DFT results

| Crystal | Symmetry | System | Method | Remark | Result |
|---|---|---|---|---|---|
| CsRb4F5 | C2/m | - | PET-MAD-S 1.6 (machine-learned potential) | without LO-TO splitting | top zone-centre optical mode 231 cm^-1 |
| Nb₂MoGa₂ | P4/mbm | (101) surface, 10.9 Å thick | HSE06 | doubtful: it includes the strain energy of another functional's geometry | surface energy γ 2.52 J/m^2 |
| TiAgAl₂ | P4mm | - | rev-vdW-DF2 | - | calculated band-gap energy 0.00 eV |
| TaMoS₃Se | Cm | - | r2SCAN+D3(BJ) | - | density of states N(E) averaged over approximately EF ± 0.4 eV 0.475 states/eV per atom |
| Ca₆Ir₆Al₂Ga | Immm | - | PBEsol | - | ΔHf -0.55 eV/atom |
| Ba₂LaNbO₆ | C2/m | Rb replacing Ba, sublattice concentration 1/6 | WC | - | total magnetic moment per cell 1 μ_B; maximum spin magnetic moment on a single atom 0.140 μ_B |
| Sr₃Rh₄Zn₂ | C2/m | (110) surface, 8.0 Å thick | rev-vdW-DF2 | - | vacuum work function 3.22 eV |
| KInSbH | R3m | neutral K vacancy, vs. pure elements, 52 atoms/cell | r2SCAN | doubtful | defect formation enthalpy ΔHf 2.33 eV |
| HfGeO₄ | P2₁2₁2 | (010) surface, 10.0 Å thick | r2SCAN+rVV10 | - | EA 3.21 eV |
| TiRu3Al2 | P-3m1 | (10-10) surface, 11.1 Å film | AM05 | - | density of states N(E) averaged over approximately EF ± 0.2 eV 0.657 states/eV per atom |
| Mg3WPt12 | P4/mmm | Sn substituting for Mg (site 1 of 2), 1 in 6 | r2SCAN | doubtful | substitution energy E_sub 0.70 eV |
| Ag₂SnSTe₂ | Cmc2₁ | (100) surface, 13.2 Å thick | HSE06 | - | calculated band-gap energy 1.06 eV |
| CoNi₂Si₃ | P4/mmm | - | MACE-MPA-0 (machine-learned potential) | doubtful: it relaxed to a cell whose proportions differ from the given one's by over 8% | average volume per atom 10.9 Å3/atom |
| Ti2VC2 | C2/m | (001) surface, 11.0 Å film | r2SCAN | - | density of states N(E) averaged over approximately EF ± 0.2 eV 0.650 states/eV per atom |
| Nb14MoRh | P4/mmm | neutral Nb vacancy (site 2 of 5), 32-atom cell | LAK | - | density of states N(E) averaged over approximately EF ± 0.4 eV 0.934 states/eV per atom |
| CaZn₃Ga | I4mm | In replacing Ga, sublattice concentration 1/5 | AM05 | doubtful: it includes the strain energy of another functional's geometry | substitution energy E_sub 0.43 eV |
| ordered Hf₀.₅Ti₁.₅C | P6₃/mmc | neutral C interstitial, 48-atom supercell | PBEsol | doubtful: the cells may differ in a second way, such as a distortion that only some of them made, so their differences needn't come from the stated change | density of states N(E) averaged over approximately EF ± 0.4 eV 0.582 states/eV per atom |
| ScNbGe | I4/mmm | (001) surface, 22.2 Å thick | HSE12 | - | calculated band-gap energy 0.00 eV |
| wollastonite-type CaGeO₃ | - | Sc replacing Ca (site 3 of 3), sublattice concentration 1/6 | GAM | doubtful: it includes the strain energy of another functional's geometry | substitution energy E_sub 1.45 eV |
| SnSTe | Imma | - | PET-OMat-S (machine-learned potential) | - | ΔHf -0.22 eV/atom |
| Mo4Co3 | Cmmm | neutral C interstitial, 28-atom cell | HSE06 | - | density of states N(E) averaged over approximately EF ± 0.4 eV 0.603 states/eV per atom |
| ZrFe₄SiGe | Cmmm | - | rVV10 | doubtful: it includes the strain energy of another functional's geometry | ΔHf -0.31 eV/atom |
| BaNb6AgO9 | Cm | close pair | PBEsol | - | density of states N(E) averaged over approximately EF ± 0.4 eV 0.266 states/eV per atom |
| Ag4SSe | P4mm | Pb substituting for Ag, 1 in 16 | r2SCAN | doubtful: the moment doesn't fit the electron count, so bands are partly filled on this k-mesh | calculated E_LUMO − E_HOMO 0.000 eV |